DFT results

When As-site O complexed with Al-site Si in zinc-blende AlAs (charge 0, C3v symmetry, local vibrational mode: the 2nd highest of 8, mostly of atoms other than the defect's O and Si) is calculated with HSE06 at r2SCAN's lattice (remark: may lie within the host's longitudinal optical band), the harmonic wavenumber (64-site cell, one k-point) is 417 cm-1.
When the reaction H2(g) + CH3* → H* + CH4(g) (exchange with a surface group; the molecule's H atom bonds to the surface group's C atom, and the rest of the molecule stays on the surface) at a surface Ga atom on otherwise clean GaAs(001)-c(4×4)α (a neighbouring As bears H, the dimer is the middle one of its block, 1.28 nm² cell) is calculated with r2SCAN+rVV10, the zero-point correction to the transition-state energy (relative to the separated reactants) is 0.05 eV.
When the reaction AlHI2* → AlI2* + H* on Al/Cu-terminated θ-CuAl2(101) is calculated with optB88-vdW//rev-vdW-DF2 (remark: this method puts whole depositions too far uphill), the reaction energy (each species adsorbed separately) is -0.07 eV.
We ran r2SCAN on an O atom (bonded to 4 In; 2.92 Å from the defect) at an O vacancy holding one H (charge +1; as H on metal; the missing O was bonded to 3 In and 1 Ga; nearest metals Ga at 1.9 Å, In at 2.3 Å, In at 2.5 Å, In at 2.8 Å and In at 3.5 Å) in amorphous 10:1:1 indium-gallium-zinc oxide (remark: not checked against measurements; a learned potential made the glass; without the cell's charged background, about 0.2 eV higher per unit of positive charge; with the core hole its sign may differ) and found that its initial-state O 1s binding-energy shift (relative to its element's mean in the defect-free film) is 0.52 eV and its initial-state O 1s binding-energy shift (relative to the same atom without the defect) is 0.28 eV.
When a Zn atom (bonded to 3 O; to 4 O without the defect; 1.89 Å from the defect) at an O vacancy with one H 3.4 Å away (charge -1; as H on metal; the missing O was bonded to 4 Zn; the metals nearest to the vacant site are In at 1.8 Å, Zn at 1.9 Å, Zn at 1.9 Å, Zn at 2.7 Å and Zn at 3.1 Å) in amorphous oxide of In and Zn in the atomic ratio 1:3 is calculated with LAK on r2SCAN geometries (remark: such values missed their lab check; a learned potential made the glass; it may ionize in a larger cell; metals trap two of the electrons, and in HSE06 such forms are almost never as stable as charge +1), the quadrupole coupling C_Q of ⁶⁷Zn is 27.2 MHz.
When O-site F complexed with a missing O atom in sapphire (Al2O3) (net spin 0 μB at charge -1 and 1 μB at charge -2) is calculated with DD-r2SCAN (remark: the same atoms are lower as another defect), the mass-weighted displacement ΔQ between the charge states (-1/-2) is 1.99 amu^½ Å and the largest displacement of an atom between the charge states (-1/-2) is 0.23 Å.
We ran r2SCAN on HSE06 geometries on C-site F complexed with Si-site Ga in 4H-SiC (#186) (4H polytype, charge +1, spin 1/2, on the hexagonal site of Si and the quasi-cubic site of C, about C1 symmetry, nucleus: F with 2 Si at 1.87 to 1.88 Å, part of the defect, 2.57 Å from the atom with the most spin) (remark: this charge is never the stable one; in a test radical the isotropic part was over 25% off the all-electron value) and found that its isotropic ¹⁹F hyperfine coupling a is 1630 MHz and its axial ¹⁹F hyperfine coupling b (A∥ = a + 2b) is 62.2 MHz.
We ran PBE0-D3(BJ)//ωB97X-D3(BJ) on the gas-phase dissociative ionization e⁻ + PdCp2 → PdCp⁺ + Cp + 2 e⁻ (remark: not checked against measurements; a ground state's spin is unsure) and found that its thermochemical threshold energy at 0 K is 9.32 eV.